DFT results

[PBEsol] bcc Fe (Im-3m), V substituting for Fe, 1 in 32 (remark: doubtful): energy of substitution = -0.68 eV
[LDA] CoNbGe2 (P4/nmm), (100) surface, 9.2 Å film: work function φ = 4.71 eV
[r2SCAN] HfCoAl (P-62m), (10-10) surface, 17.7 Å film: mean distance to the closest neighbouring atom = 2.512 Å, slab thickness between the outermost nuclei = 16.21 Å, shortest interatomic distance d_min = 2.395 Å
[PET-MAD-S 1.6 (machine-learned potential)] La2AsSe (P4/mmm, no. 123), (110) surface plane, thickness t = 9.1 Å: surface energy γ = 0.62 J m⁻²
[r2SCAN+rVV10] Ag4CdGe2S7 (Cc, no. 9), Ag-site Ni (NiAg) (site 4 of 4), sublattice concentration 1/8: total spin magnetic moment of the cell = 1 Bohr magnetons, maximum local spin moment = 0.897 Bohr magnetons
[r2SCAN] c-boron nitride, B-site As (AsB), sublattice concentration 1/27: a = 3.667 Å, ⟨dNN⟩ (dopant site, 4-fold coordination) = 1.909 Å, relative change in volume per atom = 4.862 %
[MS-PBEl] NbVGe2Sb2 (P4mm, no. 99), Nb-site Zr (Zr_Nb), sublattice concentration 1/4 (remark: doubtful: it includes the strain energy of another functional's geometry): energy of substitution = -0.61 eV
[PBEsol] Sr6Zn5Al (Cmmm, no. 65) (remark: without LO-TO splitting): highest-frequency Γ mode without LO–TO splitting = 176 cm⁻¹
[r2SCAN] InAl3As3Sb (P1, no. 1), neutral vacancy on the Al sublattice (VAl) (next to 3 As and 1 Sb), simulation box of 32 atoms: mean outward NN displacement Δr around the defect = -0.172 Å, displacement d_max of the most displaced host atom = 0.392 Å
[vdW-DF-C09] MnRu3Ir2 (P2/m) (remark: doubtful: it includes the strain energy of another functional's geometry): formation energy per atom = 0.00 eV/atom
[LDA] Ga3Al2P5 (Imm2, no. 44) (remark: doubtful: it includes the strain energy of another functional's geometry): formation energy per atom = -0.48 eV/atom
[HSE12s] Fe4PtNi (Pmmm, no. 47), (110) surface plane, thickness t = 8.3 Å: density of electronic states g(E) within roughly 0.2 eV on either side of the Fermi level = 0.303 states/eV per atom, spin polarization around the Fermi energy = -8.35 %, maximum local spin moment = 3.505 Bohr magnetons
[r2SCAN+SOC] La5PtZn4 (P4/mmm, no. 123), (110) surface plane, thickness t = 5.2 Å: density of electronic states g(E) within roughly 0.2 eV on either side of the Fermi level = 1.159 states/eV per atom
[r2SCAN] Nb2Cu (I4/mcm): average volume per atom = 16.0 A^3/atom
[HSE06] SrCuBi (R3m, no. 160) (remark: doubtful: it includes the strain energy of another functional's geometry): formation energy per atom = -0.61 eV/atom
[r2SCAN+D3(BJ)] Ga2TeSe (C2/m, no. 12), sheet, thickness of 2 layers: hole effective mass (harmonic mean over directions) = 2.035 m_0
[AM05] Li3LaAs2 (P-3m1), (10-10) surface, 18.7 Å film: electron affinity (EA) = 3.42 eV
[LDA] CuSbSnS4 (Imma, no. 74), Sb-site Hg (HgSb), sublattice concentration 1/4 (remark: doubtful: it includes the strain energy of another functional's geometry): energy of substitution = 0.25 eV
[r2SCAN] Lu4AlGa3C4 (Cm, no. 8) (remark: doubtful: two programs disagree under PBEsol): mean interatomic distance between gallium and its 2 nearest neighbouring atoms = 2.094 Å
[PBEsol] Cu12Al3Sn (P-6m2, no. 187): average volume per atom = 12.6 A^3/atom
[r2SCAN] Au3SnSb2 (I4/mmm, no. 139), neutral vacancy on the Au sublattice (VAu) (next to 2 Sb and 4 Sn), 30-atom host supercell, chemical potentials taken from the elemental phases: E_form = 1.14 eV
[OFR2] Ni2CuAl5 (P2, no. 3): density of electronic states g(E) within roughly 0.4 eV on either side of the Fermi level = 0.305 states/eV per atom
[rev-vdW-DF2] 2H-tantalum diselenide, Ta-site Sc (ScTa), sublattice concentration 1/8 (remark: doubtful: the cells may differ in a second way, such as a distortion that only some of them made, so their differences needn't come from the stated change): density of electronic states g(E) within roughly 0.4 eV on either side of the Fermi level = 0.551 states/eV per atom
[r2SCAN] V5Mo (P-3m1, no. 164): density of electronic states g(E) within roughly 0.4 eV on either side of the Fermi level = 1.349 states/eV per atom